Simulation summary

an O vacancy near the interface of Al-doped HfO2/SiO2 on Si(001) (0.8 Å into the amorphous SiO2 from interface 2, the first interface of SiO2 with HfO2, total charge +1, reaction: among the atoms of Si-H-Si, a step that breaks Si-H, O-Si and Hf-O and forms Si-Si, O-Hf, O-Hf, O-H, O-Hf and O-Al) was studied in HISS (remark: one path at one site in one model; a more direct path may be much lower; an end point may not be fully relaxed; may include a change elsewhere in the stack; the products have a lower arrangement; not checked against measurements), where its barrier height for the reverse reaction equals 1.64 eV. an Al2=O• dangling bond near the a-Al2O3/1L MoS2 interface (1.7 Å into the amorphous Al2O3 from interface 1, total charge 0, reaction: O-H + H′2 → O-H′ + HH′) was studied in HISS (remark: one path at one site in one model; an end point may not be fully relaxed; not checked against measurements), where its barrier height for the reverse reaction equals 1.27 eV. The reaction O-H* + SiMe3(NHSiMe3) + MeNH2 → O-SiMe3* + SiMe3(NH2) + MeNH2 (first ligand exchange) on (101) surface of α-cristobalite SiO2 with 4.9 Q³ silanols per nm² (1.63 nm² supercell) was studied in r²SCAN+rVV10 (remark: this method missed its lab check on barriers; a higher saddle may lie on the way; a lower path may exist; the saddle covers only a later part of the step; the saddle covers only part of the step), where its ΔE‡_rev (from an intermediate) equals 0.07 eV. The etch step (*Si)2SiCl2 → the surface without it + SiCl2(g) (SiCl2 leaving; once the site has reacted with 1 Cl2) on Si(111) with one Cl bonded to every outermost Si atom (1.15 nm² surface cell) was studied in r²SCAN+rVV10 (remark: this method missed its lab check on barriers; a structure isn't fully relaxed; an adsorbed atom starts beneath the surface; includes the strain of a crowded layer; its electronic state is in doubt; other bonds change too), where its reverse barrier from the adsorbed products equals 0.67 eV. Within r2SCAN, a Si DB backed by three O atoms near the Si0.75Ge0.25(110)/SiO2 interface, Si0.75Ge0.25 strained to Si (4.3 Å into the amorphous SiO2 from interface 2, total charge 0, reaction: Si• + H2S → Si-SH + H) (remark: one path at one site in one model; the bonds that change differ from those named; an end point may not be fully relaxed; may include a change elsewhere in the stack; only one step of a longer route, starting from an intermediate; not checked against measurements) is found to have a barrier height for the reverse reaction of 0.32 eV. Within ωB97M-V//r²SCAN+rVV10, the reaction O-H* + O-Zr(NMe2)3* → (O)2Zr(NMe2)2* + HNMe2 (later ligand exchange; following O-H* + Zr(NMe2)4 → O-Zr(NMe2)3* + HNMe2; the grafted Zr is bonded to two O of the surface) on monoclinic HfO2(-111) with hydroxyl coverages of 2.3 OH/nm² (terminal) and 2.3 OH/nm² (bridging) (1.31 nm² surface cell) (remark: r2SCAN+rVV10 missed its lab check on barriers; other bonds change too) is found to have a reverse barrier from the adsorbed products of 0.88 eV. The etch step *InCl2 + HCl(g) → *InCl2-Cl + H (on 1 O) (HCl splitting its H-Cl bond; once the site has reacted with 2 HCl) on adsorbate-free bixbyite In2O3(111) (1.78 nm² surface cell) was studied in HSE06-D3(BJ)//r²SCAN+rVV10 (remark: not checked against measurements; other bonds change too; the product isn't quite the equation's; the reference surface relaxed to a lower form), where its energy barrier for the reverse reaction equals 0.87 eV. Within HISS, a Si dangling bond (backed by three O) near the interface of SiO2 on Si0.5Ge0.5(001) strained to Si (3.6 Å into the amorphous SiO2 from interface 2, total charge 0, reaction: Si-H + NH3 → Si-NH2 + H2) (remark: one path at one site in one model; an end point may not be fully relaxed; the products have a lower arrangement; not checked against measurements) is found to have a barrier height for the reverse reaction of 1.81 eV. Within r²SCAN+rVV10, the reaction Zr(NMe2)4 → Zr(NMe2)3* + NMe2* (dissociative adsorption) on pristine wurtzite ZnO(10-10) (1.34 nm² surface cell) (remark: this method missed its lab check on barriers; a higher saddle may lie on the way; crowded by its periodic images; the saddle covers only a later part of the step; the saddle covers only part of the step) is found to have an activation energy for the back reaction of 0.05 eV. a normal Si–O bond near the interface of SiO2 with the polar faces of GaN (1.3 Å into the amorphous SiO2 from interface 1, the Ga face, (0001), of GaN against SiO2, total charge 0, reaction: Si-O + NH3 → Si-NH2 + H-O) was studied in HISS (remark: one path at one site in one model; not checked against measurements), where its barrier height for the reverse reaction equals 3.22 eV. a dangling bond on an As atom bonded to two Ga and one As, near the interface of Al2O3 deposited on the As-terminated GaAs(001) surface (1.6 Å into the GaAs from interface 2, the lower As-terminated (001) face of GaAs against Al2O3, total charge 0, reaction: As-H + H′2 → As-H′ + HH′) was studied in HISS (remark: one path at one site in one model; an end point may not be fully relaxed; more than one step, with one saddle converged; the path dips below its end; not checked against measurements), where its barrier height for the reverse reaction equals 1.00 eV.